{"compound": "rhodium palladium arsenide RhPdAs", "space_group": "P4/nmm", "system": "(100) surface, 7.7 Å thick film", "method": "hybrid DFT (HSE06)", "theoretical Eg [eV]": 0.00}
{"compound": "magnesium nickel silicide Mg2NiSi", "space_group": "P63/mmc", "system": "(11-20) surface, 10.2 Å thick film", "method": "MS-PBEl", "remark": "doubtful", "electronic density of states near the Fermi level (within about 0.2 eV) [states/eV per atom]": 0.269}
{"compound": "Mg-Pd-Al compound Mg2Pd5Al", "space_group": "Pbam", "method": "r²SCAN+SOC", "electronic density of states near the Fermi level (within about 0.4 eV) [states/eV per atom]": 0.223}
{"compound": "CoNi2Cu", "space_group": "I4/mmm", "system": "(100) surface, 7.0 Å film", "method": "DFT-PBEsol", "electronic density of states near the Fermi level (within about 0.2 eV) [states/eV per atom]": 1.386, "spin polarisation in the vicinity of the Fermi level [%]": -74.17, "highest spin moment of any atom [μB]": 1.894}
{"compound": "Fr2NaTlCl6", "space_group": "Fm-3m", "system": "neutral Na-on-Tl antisite, 40-atom cell, from the pure elements", "method": "DFT-PBEsol", "remark": "doubtful: the cell's symmetry or starting geometry may have kept it from a lower structure", "formation enthalpy [eV]": 1.72}
{"compound": "Zn2AlNO2", "space_group": "Cmc21", "system": "Ga substituting for Zn, 1 in 12", "method": "DFT (r2SCAN)", "lattice parameter along the a axis [Å]": 9.487, "b lattice parameter [Å]": 5.543, "unit-cell edge length c [Å]": 5.189, "mean dopant-site bond length (CN = 4) [Å]": 1.916, "atomic volume change ΔΩ/Ω0 [%]": 0.856}
{"compound": "tantalum rhodium carbide Ta2RhC", "space_group": "R-3m", "system": "neutral Ta-site vacancy, vs. pure elements, 28 atoms/cell", "method": "DFT-PBEsol", "formation enthalpy [eV]": 3.89}
{"compound": "Sr2Bi2O2S3", "space_group": "C2/m", "system": "Se dopant on an O site, 1/6 substitution", "method": "PBEsol+D3", "theoretical widest band gap in the vicinity of the Fermi level [eV]": 1.395, "theoretical occupied-unoccupied gap [eV]": 1.395}
{"compound": "Hf6PtSn", "space_group": "Pm-3", "system": "neutral Pt vacancy, 32-atom cell, from the pure elements", "method": "SCAN+rVV10", "remark": "doubtful: it includes the strain energy of another functional's geometry", "formation enthalpy [eV]": 5.74}
{"compound": "CuTiO3", "space_group": "P-1", "system": "neutral Ti-on-Cu antisite, 30-atom cell", "method": "HSE12s", "remark": "doubtful", "theoretical widest band gap in the vicinity of the Fermi level [eV]": 1.373}
{"compound": "sodium silver bismuth bromide NaAg2BiBr6", "space_group": "R3", "system": "neutral H interstitial, vs. pure elements, 30 atoms/cell", "method": "hybrid DFT (HSE06)", "remark": "doubtful: it includes the strain energy of another functional's geometry", "formation enthalpy [eV]": 2.51}
{"compound": "Mn-Re-Ir compound MnReIr8", "space_group": "P4/m", "method": "DFT-PBEsol", "formation energy per atom [eV per atom]": -0.10}
{"compound": "zirconium tritelluride (ZrTe3)", "system": "neutral Zr antisite on the Te site (next to 4 Zr) in a sheet, 32-atom cell, Te-rich growth conditions", "method": "hybrid DFT (HSE06)", "remark": "doubtful: it includes the strain energy of another functional's geometry", "formation enthalpy [eV]": 5.17}
{"compound": "Hf-Co-Ni compound Hf2CoNi", "space_group": "P4/mmm", "method": "DFT-PBEsol", "electronic density of states near the Fermi level (within about 0.4 eV) [states/eV per atom]": 0.967}
{"compound": "La-Ag-In-Ga compound LaAgInGa", "space_group": "F-43m", "system": "(110) surface, 5.0 Å thick film", "method": "r²SCAN+rVV10", "EA [eV]": 3.36}
{"compound": "Ba-Mg-Pd-Zn compound BaMgPdZn", "space_group": "R3m", "system": "neutral Mg antisite on the Pd site, 32-atom supercell", "method": "DFT (r2SCAN)", "average displacement of first-nearest-neighbor atoms away from the defect site [Å]": 0.047, "maximum host-atom displacement [Å]": 0.139}